First-principles data

## cobalt (Co) (space group P6_3/mmc), unsupported Ø 1.19 nm nanowire with [10-10] axial orientation, made, 46 atoms per repeat
PBEsol results
remark: this method missed its lab check on elements' work functions
work function: 4.52 eV

## niobium phosphide (NbP) (space group I4_1md), free-standing (112) slab, 1.09 nm thick,, 10 atomic layers, unlike faces with the top one Nb-terminated, with 3.4 Cl atoms/nm² adsorbed in an ordered layer on the top face
r2SCAN results
remark: this method missed its lab check on elements' work functions; magnetic here, unlike the bulk, perhaps spuriously
work function (mean of the top and bottom faces): 4.62 eV

## initially bare Pd(111), after adsorbing 15.3 F per nm², 0.79 nm² cell
RPBE//r2SCAN+rVV10 results
remark: a rebuilt layer, which a real surface needn't reach; its electronic state is in doubt; r2SCAN+rVV10 missed its lab check on level shifts; r2SCAN+rVV10's magnetism here may be an artefact
work function: 6.29 eV
change in work function from the unmodified surface: 1.26 eV

## WSi2 (space group I4/mmm), free-standing 1.14 nm thick (110) film, 5 atomic layers, with 5.6 O atoms/nm² adsorbed in an ordered layer on the top face
RPBE on rescaled r2SCAN geometries results
remark: this method missed its lab check on elements' work functions
work function (mean of the top and bottom faces): 4.43 eV

## Cu3Al (space group Pmmn), unsupported Ø 0.94 nm nanowire with [100] axial orientation, made, with the a axis shorter than b, 24 atoms per repeat, as Al6Cu18
RPBE on rescaled r2SCAN geometries results
remark: this method missed its lab check on elements' work functions
work function: 4.28 eV

## F adsorbed on clean Au(111), coverage 1.1 nm⁻², 0.87 nm² cell
r2SCAN+rVV10 results
remark: this method missed its lab check on level shifts
work function: 5.55 eV
change in work function from the unmodified surface: 0.28 eV

## initially bare Rh(100), after adsorbing 0.9 F per nm², 1.15 nm² cell
rev-vdW-DF2//r2SCAN+rVV10 results
remark: r2SCAN+rVV10 missed its lab check on level shifts
work function: 5.55 eV
change in work function from the unmodified surface: 0.17 eV

## molybdenum phosphide (MoP) (space group P-6m2), free-standing (11-20) slab, 1.13 nm thick,, 7 atomic layers, with 5.6 Cl atoms/nm² adsorbed in an ordered layer on the top face
r2SCAN results
remark: this method missed its lab check on elements' work functions; magnetic here, unlike the bulk, perhaps spuriously
work function (mean of the top and bottom faces): 4.73 eV

## scandium trialuminide (Al3Sc) (space group Pm-3m), unsupported Ø 2.03 nm nanowire with [110] axial orientation, made, 110 atoms per repeat, as Al82Sc28
r2SCAN results
remark: this method missed its lab check on elements' work functions
work function: 4.06 eV

## Ni2Al3 (space group P-3m1), unsupported Ø 0.85 nm nanowire with [2-1-10] axial orientation, made, 17 atoms per repeat, as Al10Ni7
r2SCAN results
remark: this method missed its lab check on elements' work functions
work function: 4.16 eV

## adlayer of atomic Al on Al/Cu-terminated η2-CuAl(001) (axes b < c < a), 1.23 nm² cell
rev-vdW-DF2 results
work function (0.8 per nm²): 4.27 eV
mean Bader charge per adsorbate (0.8 per nm²): 0.25 e
work function (2.4 per nm²): 4.23 eV
mean Bader charge per adsorbate (2.4 per nm²): 0.18 e
work function (4.1 per nm²): 4.25 eV
mean Bader charge per adsorbate (4.1 per nm²): 0.19 e

## ScAl (space group Pm-3m), free-standing (111) slab, 1.85 nm thick,, 19 atomic layers, both faces Al-terminated
RPBE on rescaled r2SCAN geometries results
remark: this method missed its lab check on elements' work functions
work function: 4.38 eV